| Crystal | Space group | Case | Method | Remark | Result | experiment |
|---|---|---|---|---|---|---|
| Ti6AlSiC4 | P-6m2 | +1% biaxial strain in the (0001) plane | PET-OMAD-S (machine-learned potential) | - | volume 12.3 Å³/atom | - |
| hexagonal WNbS₄ | P6̄m2 | -0.5% biaxial strain in the (0001) plane | PBE+D3(BJ) | - | volume 17.8 Å³/atom | - |
| 15R-SiC | - | +1.2% biaxial strain in the (0001) plane | GGA-PBEsol | - | calculated smallest direct gap 3.124 eV | unstrained SiC (3C, F-43m): smallest direct gap = 6.0 eV (298 K) |
| trigonal ordered CdSe₀.₂₅Te₀.₇₅ | P3m1 | -1% biaxial strain in the (0001) plane | GGA-PBE | - | calculated band gap 0.29 eV | - |
| tetragonal ordered Mg₀.₅Zn₀.₂₅Cd₀.₂₅O | P4̄m2 | +1% uniaxial strain along [110] | GGA-PBEsol | - | electron effective mass 0.24 m_e | - |
| tetragonal YScN₂ | I4₁/amd | - | r²SCAN | without LO-TO splitting | highest zone-center phonon 495 cm-1 | - |
| SrFe2P2 | I4/mmm | - | r²SCAN | - | density of states within about 0.2 eV of the Fermi level 0.473 states/eV per atom | - |
| cubic Cu₂NiAl | Fm3̄m | at 6 GPa | SevenNet-l3i5 (machine-learned potential) | - | lowest optical phonon at the zone centre (negative if imaginary) 188.6 cm⁻¹ | - |